First-principles data

gas-phase formation of AlI3 and CH4 from Al(CH3)I2 and HI by protonolysis
functional: transition-state theory with Eckart tunneling on ωB97M-V//ωB97X-D3(BJ)
remark: this method missed its lab check on rates
common logarithm of the limiting high-pressure reaction probability per collision at 100 °C: -8.7
common logarithm of the limiting high-pressure reaction probability per collision at 200 °C: -7.9
common logarithm of the limiting high-pressure reaction probability per collision at 300 °C: -7.3
common logarithm of the limiting high-pressure reaction probability per collision at 400 °C: -6.9